1. La5PSe4 (space group R-3m): r²SCAN+rVV10 density 6.17 g cm⁻³, energy above the convex hull of competing phases 12 meV per atom, atomisation energy per atom 5.75 eV per atom, density of states at the Fermi level 0.58 per eV per atom
2. Y2ScN3 (space group P-3m1): r²SCAN+rVV10 density 5.44 g cm⁻³, energy above the convex hull of competing phases 51 meV per atom, atomisation energy per atom 6.61 eV per atom
3. TlNbF6 (space group R-3): r²SCAN+rVV10 density 4.99 g cm⁻³, energy above the convex hull of competing phases 41 meV per atom, atomisation energy per atom 4.88 eV per atom
4. InNd2Te (space group Cmcm): r²SCAN+rVV10 density 7.10 g cm⁻³, energy above the convex hull of competing phases -11 meV per atom, density of states at the Fermi level 0.51 per eV per atom
5. ordered ZnTe0.75S0.25 (space group Pmm2): r²SCAN+rVV10 density 5.46 g cm⁻³, energy above the convex hull of competing phases 37 meV per atom, atomisation energy per atom 2.77 eV per atom
6. BiIn26N27 (space group F-43m): r²SCANh density 7.03 g cm⁻³, energy above the convex hull of competing phases 59 meV per atom
7. ZrSe (space group P4/nmm): DFT-r2SCAN density 6.75 g cm⁻³, energy above the convex hull of competing phases 157 meV per atom, atomisation energy per atom 5.51 eV per atom, density of states at the Fermi level 0.65 per eV per atom
8. Rb2PtAs2 (space group Cmcm): r²SCAN+rVV10 density 5.73 g cm⁻³, energy above the convex hull of competing phases -10 meV per atom, atomisation energy per atom 3.38 eV per atom
9. AsBiIn2 (space group I-42d): DFT-r2SCAN density 6.43 g cm⁻³, energy above the convex hull of competing phases 22 meV per atom, atomisation energy per atom 2.70 eV per atom, density of states at the Fermi level 0.00 per eV per atom
10. AgGa2Li (space group F-43m): r²SCAN+rVV10 density 6.69 g cm⁻³, energy above the convex hull of competing phases 85 meV per atom, atomisation energy per atom 2.84 eV per atom, density of states at the Fermi level 0.22 per eV per atom
11. CuGaTe4Zn2 (space group I-42m): DFT-r2SCAN density 5.76 g cm⁻³, energy above the convex hull of competing phases 5 meV per atom, atomisation energy per atom 2.79 eV per atom
12. LaO6SbTi (space group P312): DFT-r2SCAN density 5.48 g cm⁻³, atomisation energy per atom 5.98 eV per atom
13. Ge3LiSr2 (space group Pnnm): DFT-r2SCAN density 4.38 g cm⁻³, energy above the convex hull of competing phases 0 meV per atom, atomisation energy per atom 3.45 eV per atom, density of states at the Fermi level 0.18 per eV per atom
14. CoCu47Sn16 (space group Cm): DFT-PBEsol density 9.30 g cm⁻³, energy above the convex hull of competing phases 19 meV per atom, density of states at the Fermi level 0.30 per eV per atom
15. Cu3AsTe4 (space group Pmn21): DFT-r2SCAN density 6.09 g cm⁻³, energy above the convex hull of competing phases 18 meV per atom, atomisation energy per atom 3.01 eV per atom, density of states at the Fermi level 0.41 per eV per atom
16. NbSeCl3 (space group P2/c): r²SCAN+rVV10 density 3.73 g cm⁻³, energy above the convex hull of competing phases -6 meV per atom, atomisation energy per atom 4.08 eV per atom
17. GeVZr (space group P4/nmm): DFT-r2SCAN density 7.00 g cm⁻³, energy above the convex hull of competing phases -87 meV per atom, atomisation energy per atom 5.50 eV per atom, density of states at the Fermi level 0.43 per eV per atom
18. BaCuSb2 (space group Cmcm): r²SCAN+rVV10 density 6.72 g cm⁻³, energy above the convex hull of competing phases 12 meV per atom, atomisation energy per atom 3.66 eV per atom, density of states at the Fermi level 0.28 per eV per atom
19. GdVO4 (space group I41/amd): DFT-r2SCAN density 5.48 g cm⁻³, energy above the convex hull of competing phases -212 meV per atom, atomisation energy per atom 6.59 eV per atom; vs experiment: density 5.47 g/cm³ (single crystal)
20. Ti2Te (space group Pnma): DFT-PBEsol density 6.70 g cm⁻³, energy above the convex hull of competing phases 27 meV per atom, density of states at the Fermi level 0.76 per eV per atom
21. K2ZrO3 (potassium zirconate) (space group Pnma): r²SCAN+rVV10 density 3.44 g cm⁻³, energy above the convex hull of competing phases 24 meV per atom, atomisation energy per atom 5.44 eV per atom; vs experiment: density 3.3 g/cm³ (single crystal, X-ray density, X-ray diffraction)
22. CaMgS2 (space group R-3m): DFT-r2SCAN density 2.63 g cm⁻³, energy above the convex hull of competing phases 28 meV per atom, atomisation energy per atom 4.47 eV per atom
23. N2Zr3 (space group Immm): DFT-r2SCAN density 6.84 g cm⁻³, energy above the convex hull of competing phases 9 meV per atom, atomisation energy per atom 6.93 eV per atom, density of states at the Fermi level 0.39 per eV per atom
24. defect chalcopyrite CdGa2Se4 (space group I-4): r²SCAN+rVV10 density 5.28 g cm⁻³, energy above the convex hull of competing phases -18 meV per atom, atomisation energy per atom 3.33 eV per atom; vs experiment: density 5.32 g/cm³ (defect chalcopyrite)